First-principles data

Cu3VSe2Te2 (R3m)
functional: PBEsol0
remark: doubtful: it includes the strain energy of another functional's geometry
energy relative to the Cmm2 order: 4.295 meV/atom

In2Ga2PAs3 (Cc), P1 ordering, 58% unlike pairs
functional: HSE06
energy relative to the Cmm2 order: 5.548 meV/atom

Ga2In2P3As (Cmm2), P1 order
functional: PBEsol
energy relative to the Cmm2 order: -0.003 meV/atom

InGa3P2Sb2 (Cc)
functional: WC
remark: doubtful: it includes the strain energy of another functional's geometry
energy relative to the Cmm2 order: 5.926 meV/atom

In3AlP2Sb2 (C2)
functional: PBEsol+D3(BJ)
remark: doubtful: it includes the strain energy of another functional's geometry
energy relative to the Cmm2 order: 5.998 meV/atom

Li3NbS2Se2 (Cc), Cc order with 53% unlike pairs
functional: PBEsol
remark: doubtful: a label or description may not fit the structure that was computed
energy relative to the Cmm2 order: 0.729 meV/atom

V2MoO8 (P1), Cm configuration
functional: HSE06
remark: doubtful: it includes the strain energy of another functional's geometry
energy relative to the Cmm2 order: 17.11 meV/atom